First-principles data

With DFT (PBEsol), we obtain for the band of the torsion of OH bonded to Si (one mode per cell) at the reacting site after the step Mg-O-H* + HfCl4 → Mg-O-HfCl3* + HCl (earlier: MgCp2 binds at O-H and loses Cp as CpH, then H2O replaces the grafted group's Cp with OH, releasing CpH) on (101) surface of α-cristobalite SiO₂ with 4.9 Q³ silanols/nm² (A_cell = 1.6 nm²) (remark: not checked against measurements; the product may have lower forms; less sure, as it couples to atoms that were held; rough, from few k-points) an infrared intensity (per cell, summed over both in-plane directions) of 42 km/mol.